Simulation summary

SevenNet-l3i5 (machine-learned potential) predicts that α-NiS (P63/mmc) (-1% uniaxial strain along [1-100]) has a lowest ω_opt(Γ) (< 0 if imaginary) of 93.38 1/cm. DFT (LDA) gives SnAgLi2 (F-43m) a lowest ω_opt(Γ) (< 0 if imaginary) of 133.0 1/cm.